Calculated properties

With HSE, we obtain for La2Pd4PtAu3Ag2 (#6) a calculated Eg of 0.00 eV.
Calculations on RbLiTiF6 (P312) with PBEsol+U yield a calculated Eg of 5.45 eV.
Calculations on Ga5PBi3Sb (Imm2) with HSE yield a calculated Eg of 0.00 eV.
With r²SCAN, we obtain for HfZr2TiO8 (Cmm2) an elastic Debye temperature θD of 603.5 K.
Calculations on LaScS2 (#166) (at the lattice parameters of LaYS2) with PBEsol+SOC yield an average DOS within approximately ±0.2 eV of the Fermi level of 0.614 states/eV per atom and an average electron speed at the Fermi level of 5.086 10⁵ m/s.
With GGA-PBEsol, we obtain for Ta2NbWAg2 (Cmmm) (remark: without LO-TO splitting) an ω_max(Γ) of 214 cm⁻¹.
With DFT-LDA, we obtain for Cd3PbS3Te (#156) (remark: doubtful: it includes the strain energy of another functional's geometry) a formation energy per atom of -0.44 eV atom⁻¹.
With SCAN, we obtain for SrAg2Te2 (#164) a hole effective mass (harmonic mean over directions) of 0.238 m_e.